With DFT-r2SCAN, we obtain for Ag1 Ca2 Pd4 Sn3 (space group P4̄m2, #115) a volume of 21.7 Å³ per atom.